Cu2GeO5 (No. 6) by DFT-r2SCAN => formation energy per atom -1.0 eV atom⁻¹
BaCaSi (No. 62) by r²SCAN+rVV10 => formation energy per atom -0.6 eV atom⁻¹
Al2S6TaZn (No. 8) by r²SCAN+rVV10 => maximum local magnetic moment 0.22 μB, absolute value of the spin polarization at E_F 8 %
molybdenum(V) sulfide (No. 1) by r²SCAN+rVV10 => crystallographic density D_x 4.33 g/cm^3, formation energy with respect to competing phases 14 meV atom⁻¹, E_coh 4.75 eV atom⁻¹
AgRuV2 (No. 123) by DFT-r2SCAN => mean atomic volume 14 Å^3/atom
GaNbTe3 (No. 12) by r²SCAN+rVV10 (remark: without spin-orbit coupling) => calculated bandgap 0.1 eV
YMg3AsP2 (P63mc) by r²SCAN+rVV10 => calculated bandgap 1.1 eV
GeTa4 (No. 65) by DFT-r2SCAN => mean atomic volume 17 Å^3/atom
Mn2AlC (P63/mmc) by DFT-r2SCAN => formation energy per atom -0.2 eV atom⁻¹
Cs4NaPbNS3 (P-1) by DFT-r2SCAN (remark: the magnetic order is undecided) => maximum local magnetic moment 0.13 μB, magnetization 0.02 T
C4CaFe2O12 (No. 2) by r²SCAN+U => crystallographic density D_x 3.08 g/cm^3
BaLu2Se4 (Pnma) by DFT-r2SCAN => crystallographic density D_x 6.83 g/cm^3, formation energy with respect to competing phases -57 meV atom⁻¹, E_coh 5.21 eV atom⁻¹; vs experiment: density 6.97 g/cm³ (CaFe2O4 type, X-ray)
MgVO2 (Pmmn) by r²SCAN+U => formation energy per atom -2.6 eV atom⁻¹
ClSV (No. 12) by r²SCAN+rVV10 => crystallographic density D_x 3.31 g/cm^3, formation energy with respect to competing phases -1 meV atom⁻¹, E_coh 4.56 eV atom⁻¹
AlLaSr (No. 139) by DFT-r2SCAN => mean atomic volume 36 Å^3/atom
Cl9Mn5Te (No. 18) by r²SCAN+rVV10 => compression modulus 45 GPa